With DD-PBE0 on HSE06 geometries, we obtain for the Si-Si pair (Si_B–Si_B) in hexagonal BN (at the measured lattice, charge +1, spin 1/2, about C1 symmetry, nucleus: Si with 3 N at 1.69 to 1.71 Å, part of the defect and with the most spin) an atomic spin population (Voronoi partitioning) of 0.597 electrons.
With DD-PBE0 on HSE06 geometries, we obtain for the Ta-S pair (Ta_Hf–S_O) in baddeleyite-type HfO2 (charge -1, spin 1, on the O site with 3 Hf at a mean 2.08 Å, about C1 symmetry, nucleus: Hf with 6 O at 2.04 to 2.34 Å and 1 S at 2.37 Å, 4.41 Å from the atom with the most spin) (remark: hardly checked against measurements for such a metal; the isotropic part lacks core polarization) an isotropic hyperfine coupling constant of ¹⁷⁷Hf of 10.7 MHz and a ¹⁷⁷Hf dipolar HFC A_dip (A∥ = A_iso + 2A_dip) of 0.57 MHz.
With rev-vdW-DF2, we obtain for N(CH3)2 adsorbed on Si-terminated Mo3Si(110) precovered with 8.9 C per nm² (1.35 nm² cell) (remark: the surface itself rearranges; may include a further rebuilding of the surface) a sum of net atomic Bader charges over the adsorbate of -0.70 e, an adsorption-induced work function change of -0.37 eV and an upper end of the adsorbate's harmonic vibrational spectrum of 3030 cm⁻¹.
Calculations on polar orthorhombic (Pca21) Hf0.5Zr0.5O2 with Ti on 12.5% of the cation sites (film orientation (111), -2% biaxial strain, Hf14Zr14Ti4O64 simulation cell, one quasi-random structure) with r2SCAN meta-GGA (remark: not checked against measurements) yield a unit-cell parameter a of 5.203 angstrom, a cell parameter b of 4.974 angstrom and a cell parameter c of 5.019 angstrom.
Calculations on the vacancy-F pair (Vac_Cd–F_Te) in CdTe (q = +1) with r2SCAN meta-GGA yield an average Bader charge of 2 Cd atoms 5.4 Å from the defect center of 0.57 e, a Bader charge on a single Te atom at 5.4 Å from the defect centre of -0.58 e, a Bader charge on a single Cd atom at 6.2 Å from the defect centre of 0.59 e and an average Bader charge of 2 Cd atoms 6.5 Å from the defect center of 0.59 e.
With optB88-vdW//rev-vdW-DF2, we obtain for CH2CH* → CH2* + CH* on the Mo/Si-terminated tetragonal MoSi2(110) surface (remark: the same calculation in rev-vdW-DF2 missed its lab check) an energy barrier for the surface reaction from the adsorbed initial state of 0.91 eV.
With r2SCAN meta-GGA, we obtain for Ge on Zr's site next to interstitial O in monoclinic ZrO2 (P21/c) (charge +2, at a 3-fold site of O, C1 symmetry, atom: the defect's O with the shorter distance to its nearest O, with 1 O and 3 Zr as neighbours) an Einstein frequency along the stiffest axis (all other atoms fixed) of 656 cm⁻¹, a single-atom vibrational frequency along the axis of intermediate stiffness with all other atoms frozen of 409 cm⁻¹ and an Einstein-oscillator wavenumber ν̃_E for one atom vibrating along its axis of smallest force constant in an otherwise rigid lattice of 339 cm⁻¹.
Calculations on the Y-Si pair (Y_Ge–Si_Ge) in alpha-quartz GeO2 (P3_121, no. 152) (charge 0, spin 1/2, about C1 symmetry, nucleus: Si with 4 O at 1.58 to 1.64 Å, part of the defect, 3.66 Å from the atom with the most spin) with PBEsol on HSE06 geometries (remark: a lower, rearranged state exists) yield an atomic spin population (Voronoi partitioning) of 0.000 electrons.